Simulation summary

Task: estimate the r2SCAN+rVV10 result for Fd-3m Ge(100) with a Fm-3m SnTe(100) overlayer.
Answer: separation work 0.916 J/m2, d_min (film–substrate) 2.67 angstrom and dipole-induced potential shift at the interface -0.276 eV

Task: estimate the r2SCAN+rVV10 result for R-3m KErTe2(10-11) with a R-3m CdCN2(01-12) overlayer.
Answer: separation work 0.388 J/m2, d_min (film–substrate) 2.80 angstrom and dipole-induced potential shift at the interface 1.08 eV

Q: What does r2SCAN+rVV10 give for R3m InSe(0001) with a P4_2/nmc HfO2(101) overlayer?
A: The separation work is 0.356 J/m2, the d_min (film–substrate) is 3.09 angstrom and the dipole-induced potential shift at the interface is 0.346 eV.

Q: What does r2SCAN+rVV10 give for an Ag(001)/NbN(001) (rock salt type) stack?
A: The ideal work of separation (W_sep) is 1.57 J/m2, the W_adh (upper limit 2 × metal surface energy) is 1.57 J/m2, the wetting angle θ is 77.9 ° and the vertical distance across the interface is 2.42 angstrom.

Task: estimate the r2SCAN+rVV10 result for I4/m Nb5Te4(100) with an Im-3m Na(110) overlayer.
Answer: separation work 0.489 J/m2, d_min (film–substrate) 3.10 angstrom and ΔΦ (Na relative to Nb5Te4) -1.17 eV

Q: What does r2SCAN+rVV10 give for P-43m Cu3VS4(110) with a C2/m Zn2V2O7(021) overlayer?
A: The separation work is 0.668 J/m2, the d_min (film–substrate) is 1.85 angstrom and the dipole-induced potential shift at the interface is 1.05 eV.

Task: estimate the r2SCAN+rVV10 result for I41/a BaMoO4(001) on Cmce Bi2TeO6(010).
Answer: separation work 0.921 J/m2, d_min (film–substrate) 2.41 angstrom and dipole-induced potential shift at the interface -1.25 eV

Task: estimate the r2SCAN+rVV10 result for F-43m BeS(110) with a R-3c AlF3(10-14) overlayer.
Answer: separation work 1.08 J/m2, d_min (film–substrate) 1.57 angstrom and dipole-induced potential shift at the interface 1.95 eV